Simulation summary

We ran rev-vdW-DF2 on SiHI2* on Si-terminated NbSi2(10-12) (remark: some starts fell apart, so it may be short-lived) and found that its net atoms-in-molecules (AIM) charge of the adsorbate is -0.39 e, its work-function difference between the surface with and without the adsorbate, one adsorbate per 1.53 nm² is 0.00 eV and its wavenumber of the stiffest harmonic adsorbate mode is 2077 1/cm.

We ran rev-vdW-DF2 on Rh(211) with adsorbed cyclo-CCCCHCHCH and found that its net atoms-in-molecules (AIM) charge of the adsorbate is -0.47 e, its work-function difference between the surface with and without the adsorbate, one adsorbate per 1.07 nm² is -0.49 eV and its wavenumber of the stiffest harmonic adsorbate mode is 3091 1/cm.

When CHOH on Mo(110) with 6.2 preadsorbed O atoms per nm² (surface cell area 1.12 nm²) is calculated with rev-vdW-DF2, the net atoms-in-molecules (AIM) charge of the adsorbate is -0.71 e, the work function shift upon adsorption is -0.48 eV and the wavenumber of the stiffest harmonic adsorbate mode is 3463 1/cm.

When SiC on the (10-15) surface of ruthenium is calculated with rev-vdW-DF2, the net atoms-in-molecules (AIM) charge of the adsorbate is -0.33 e, the work-function difference between the surface with and without the adsorbate, one adsorbate per 1.35 nm² is 0.07 eV and the wavenumber of the stiffest harmonic adsorbate mode is 602 1/cm.

We ran rev-vdW-DF2 on hydrogen adatom on fluorine-precovered iridium (211) (14.6 × 10¹⁴ F atoms/cm²) (surface cell area 1.09 nm²) (remark: the layer has a lower arrangement that the search missed) and found that its net atoms-in-molecules (AIM) charge of the adsorbate is -0.01 e, its work function shift upon adsorption is 0.02 eV and its wavenumber of the stiffest harmonic adsorbate mode is 1546 1/cm.

When pyridine adsorbed on bare RuAl(110) (coverage 1.00 per nm², intact) is calculated with r2SCAN+rVV10, the net QTAIM charge of the adsorbate is -1.15 e and the Δφ upon adsorption is -0.72 eV.

When W(NtBu)2(NMe2)2 adsorbed on chlorinated monoclinic HfO2(-111), with 2.3 terminal Cl and 6.9 bridging Cl per nm² (non-dissociative adsorption, θ = 0.57 nm⁻²) is calculated with r2SCAN+rVV10, the net QTAIM charge of the adsorbate is 0.03 e and the vacuum energy level shift on adsorption is -0.16 eV.

We ran r2SCAN+rVV10 on BuPO3H2 adsorbed on Si(100)-(2×1), with one Cl on each dimer atom (non-dissociative adsorption, θ = 0.42 nm⁻²) (remark: at best metastable, as a reacted form is lower in r2SCAN+rVV10; a bond of the surface opens) and found that its net QTAIM charge of the adsorbate is -0.04 e and its vacuum energy level shift on adsorption is -0.65 eV.

When W(CO)2 on the (110) surface of tungsten is calculated with rev-vdW-DF2, the net atoms-in-molecules (AIM) charge of the adsorbate is -1.85 e, the work-function difference between the surface with and without the adsorbate, one adsorbate per 1.14 nm² is -0.03 eV and the wavenumber of the stiffest harmonic adsorbate mode is 1159 1/cm.

We ran r2SCAN+rVV10 on Hf(OtBu)4 adsorbed on hydroxylated anatase TiO2(001), with 4.7 terminal OH per nm² (coverage 0.39 per nm², intact) (remark: the real surface's reconstruction is left out; at best metastable, as a reacted form is lower in r2SCAN+rVV10) and found that its net QTAIM charge of the adsorbate is 0.12 e and its vacuum energy level shift on adsorption is -0.78 eV.

When PH3 on clean Ta-terminated θ-TaN(0001) (non-dissociative adsorption, θ = 1.12 nm⁻²) is calculated with r2SCAN+rVV10 (remark: partly dissociated, with a bond stretched by over 18%; the surface is metastable, as it has a lower form; at best metastable, as a reacted form is lower in r2SCAN+rVV10), the net QTAIM charge of the adsorbate is -1.03 e and the Δφ upon adsorption is -0.55 eV.

We ran rev-vdW-DF2 on MoO(OH)Br2(ads) on Si-terminated MoSi2(112), tetragonal phase (remark: the surface itself rearranges) and found that its net atoms-in-molecules (AIM) charge of the adsorbate is -2.39 e, its work-function difference between the surface with and without the adsorbate, one adsorbate per 1.24 nm² is 0.44 eV and its wavenumber of the stiffest harmonic adsorbate mode is 3352 1/cm.